DFT results

compound, symmetry, system, theory, remark, result
LaAu2Ag2 (1 0 0) surface, #139, film thickness 4.0 Å, r²SCAN, -, E_vac − EF 4.01 eV
Rh3Zn, #194, "neutral V_Zn, 24-atom simulation cell", PBEsol, -, density of states N(E) averaged over approximately EF ± 0.4 eV 1.369 states/eV per atom
Ba3Ti2MnO9, #164, "neutral V_O (next to 2 Ti), 45-atom simulation cell", r²SCAN, -, theoretical largest gap near EF 0.861 eV; theoretical HOMO-LUMO gap 0.000 eV
La2Pd4Zn3In, #115, "neutral La_i, 30-atom simulation cell", r2SCAN+SOC, -, density of states N(E) averaged over approximately EF ± 0.4 eV 0.544 states/eV per atom
Mg6AlO8, Fm-3m, "neutral O vacancy (6-fold site), 60-atom cell, from the pure elements", r2SCAN+rVV10, -, formation energy 2.12 eV
In4S3Se3, Cm, -, HSEsol, -, theoretical largest gap near EF 1.694 eV; theoretical HOMO-LUMO gap 1.694 eV
ordered TiSi0.75Ge0.25, #10, "neutral V_Ge, 32-atom host supercell, chemical potentials taken from the elemental phases", PET-OMat-S (machine-learned potential), -, formation energy 1.94 eV
Sr2SbSnP, P21/m, "(010) surface, 13.2 Å film", r²SCAN, -, electron affinity 3.48 eV
Ba2Au3Ga4Ge, #115, "neutral Ge_Au (4-fold site), 30-atom host supercell, chemical potentials taken from the elemental phases", vdW-DF-cx, doubtful: it includes the strain energy of another functional's geometry, formation energy 0.10 eV
Y8Sn5Bi, #82, "neutral Y_Sn (site 2 of 2), 28-atom simulation cell", vdW-DF3-opt2, -, density of states N(E) averaged over approximately EF ± 0.4 eV 0.806 states/eV per atom
GeSeTe, #12, "2D sheet, 1L", LDA, -, density of states N(E) averaged over approximately EF ± 0.2 eV 0.370 states/eV per atom
1T-SnSe2, #164, "vanadium at the tin position, 11.1% V doping", LDA, "doubtful: the moment doesn't fit the electron count, so bands are partly filled on this k-mesh", net magnetic moment of the simulation cell (spin only) 1.113 Bohr magnetons; maximum spin magnetic moment on a single atom 1.124 Bohr magnetons